First-principles data

At the r2SCAN+U+rVV10 level, WSeF2 in P31m, No. 157 shows a calculated least direct gap of 0.15 eV.

At the DFT (r2SCAN) level, Mg3ZrO5 in C2/m shows a calculated least direct gap of 5.13 eV.

At the r2SCAN+U level, Li6Ni3Fe5CrO15 in P-1, No. 2 shows a calculated least direct gap of 2.40 eV.

At the r2SCANh level, Ag4TeO5 in I4/m, No. 87 shows a calculated least direct gap of 0.92 eV, a density of 7.71 g/cm³ and an energy above competing phases of 19 meV/atom.